Simulation summary

Task: estimate the rev-vdW-DF2 result for a neutral Ge-on-B antisite defect (GeB) in Ir2Ba2BGe2 in No. 12 (cell size N_atoms = 28).
Answer: N(E) within ~0.4 eV of EF 0.416 states/eV per atom

Task: estimate the r²SCAN result for Na3N in Pm-3m.
Answer: N(E) within ~0.4 eV of EF 0.646 states/eV per atom

Task: estimate the vdW-DF-C09 result for NbTaC in No. 156.
Answer: N(E) within ~0.4 eV of EF 0.375 states/eV per atom

Task: estimate the HSE06 result for a neutral Co-on-B antisite defect (CoB) in CoFeLaB2 in No. 119 (cell size N_atoms = 25) (remark: doubtful: the average over energy may be far from the value at the Fermi level itself, and can even change the other way).
Answer: N(E) within ~0.4 eV of EF 0.365 states/eV per atom

Q: What does PBEsol give for Cu6GaSn in P-6m2?
A: The N(E) within ~0.4 eV of EF is 0.290 states/eV per atom.

Task: estimate the PBEsol result for In4BNP4 in Cm.
Answer: N(E) within ~0.4 eV of EF 0.060 states/eV per atom

Q: What does r²SCAN give for Zn substituting for Mg in MgGa2 in I4/mmm (1 in 9)?
A: The N(E) within ~0.4 eV of EF is 0.361 states/eV per atom.

Task: estimate the HSE06 result for a neutral Sc-on-Ir antisite in Sc2IrCu in P4/mmm (32-atom cell).
Answer: N(E) within ~0.4 eV of EF 0.476 states/eV per atom

Task: estimate the TASK result for a neutral Ge vacancy (site 8 of 8) in SnGe4 in Cm (30-atom cell).
Answer: N(E) within ~0.4 eV of EF 0.186 states/eV per atom

Q: What does revTPSS give for W2Nb4Si3Ge in No. 38?
A: The N(E) within ~0.4 eV of EF is 0.595 states/eV per atom.

Q: What does HSE06 give for the neutral C self-interstitial (C(i)) in Nb2TaSiC4 in No. 156 (cell size N_atoms = 32)?
A: The N(E) within ~0.4 eV of EF is 0.274 states/eV per atom.

Q: What does r²SCAN give for an Al-on-Cd substitution (AlCd) in CdNa6Ge2 in No. 12 (site fraction 1/4)?
A: The N(E) within ~0.4 eV of EF is 0.191 states/eV per atom.

Task: estimate the r²SCAN result for an Al-on-Sn substitution (AlSn) in a sheet of SnZrS2Se2 (-0.5% in-plane biaxial strain, 16.7% Al doping).
Answer: N(E) within ~0.4 eV of EF 0.215 states/eV per atom

Q: What does BEEF-vdW give for AuYSi in No. 62?
A: The N(E) within ~0.4 eV of EF is 0.395 states/eV per atom.

Q: What does vdW-DF-C09 give for Zr3AuN in Pm-3m?
A: The N(E) within ~0.4 eV of EF is 0.692 states/eV per atom.

Q: What does HSE06 give for a neutral Sn-site vacancy (VSn) in SnIr2Ti2 in No. 127 (cell size N_atoms = 30)?
A: The N(E) within ~0.4 eV of EF is 0.370 states/eV per atom.

Q: What does r²SCAN+SOC give for a neutral La-site vacancy (VLa) in AlPt4La2Ge3 in No. 115 (cell size N_atoms = 30)?
A: The N(E) within ~0.4 eV of EF is 0.508 states/eV per atom.

Q: What does PBEsol give for a S-on-B substitution (SB) (9-fold site) in Ti3B4 in No. 12 (site fraction 1/20)?
A: The N(E) within ~0.4 eV of EF is 0.338 states/eV per atom.

Q: What does LDA give for V2Y2O7 in No. 227?
A: The N(E) within ~0.4 eV of EF is 0.492 states/eV per atom, the spin polarisation in the vicinity of the Fermi level is 95.71 % and the maximum atom-resolved spin moment is 0.977 μB.

Task: estimate the GAM result for a Mo-on-Au substitution (MoAu) in AuNb3 in No. 223 (site fraction 1/8).
Answer: N(E) within ~0.4 eV of EF 1.113 states/eV per atom

Task: estimate the r²SCAN+SOC result for a Zr-on-Ta substitution (ZrTa) in Pd2RuTa in No. 123 (site fraction 1/8).
Answer: N(E) within ~0.4 eV of EF 0.665 states/eV per atom

Q: What does MGGAC give for a neutral Fe-on-Ru antisite defect (FeRu) in Al3Fe2Ru in No. 123 (cell size N_atoms = 24)?
A: The N(E) within ~0.4 eV of EF is 0.518 states/eV per atom, the spin polarisation in the vicinity of the Fermi level is -42.81 %, the net μ_spin per cell is 18.27 μB and the maximum atom-resolved spin moment is 2.502 μB.

Task: estimate the PBEsol result for a sheet of Pt2SSe3.
Answer: N(E) within ~0.4 eV of EF 0.010 states/eV per atom

Task: estimate the r²SCAN-L result for an In-on-Ga substitution (InGa) (next to 8 Ga and 4 La) in Ga6ScLa in No. 123 (site fraction 1/24).
Answer: N(E) within ~0.4 eV of EF 0.445 states/eV per atom

Task: estimate the PBEsol result for Rh2NiZn3 in P-3m1.
Answer: N(E) within ~0.4 eV of EF 0.543 states/eV per atom, arithmetic mean of the Voigt and Reuss shear moduli 74.21 GPa, VRH-averaged elastic modulus E 197.2 GPa, elastic constant C11 319.7 GPa, elastic constant C12 140.6 GPa and elastic constant C13 112.8 GPa

Q: What does HISS give for a neutral Al-on-Fe antisite defect (AlFe) (next to 1 Al, 9 Fe and 4 Ga) in AlGa2Fe6 in No. 12 (cell size N_atoms = 27) (remark: doubtful: the cells may be in different spin or electronic states, so their differences needn't come from the stated change)?
A: The N(E) within ~0.4 eV of EF is 0.197 states/eV per atom, the spin polarisation in the vicinity of the Fermi level is -0.12 %, the net μ_spin per cell is 45.47 μB and the maximum atom-resolved spin moment is 2.946 μB.

Q: What does PBEsol give for CuAu3Mg in No. 15?
A: The N(E) within ~0.4 eV of EF is 0.294 states/eV per atom.

Q: What does r²SCAN+D3(BJ) give for Sn2TaS4Se2 in No. 12?
A: The N(E) within ~0.4 eV of EF is 0.242 states/eV per atom.

Task: estimate the r²SCAN result for a neutral Pd-on-Y antisite defect (PdY) (4-fold site) in Pd2Y3 in No. 127 (cell size N_atoms = 30).
Answer: N(E) within ~0.4 eV of EF 0.873 states/eV per atom

Q: What does AM05 give for a Co-on-Pt substitution (Co(Pt)) in Cr3Si-type PtV3 (site fraction 1/8)?
A: The N(E) within ~0.4 eV of EF is 1.260 states/eV per atom.

Q: What does r²SCAN give for ZnAgMn in No. 129?
A: The N(E) within ~0.4 eV of EF is 0.572 states/eV per atom.

Task: estimate the HSE06 result for Ru6Hf2C in No. 225.
Answer: N(E) within ~0.4 eV of EF 0.579 states/eV per atom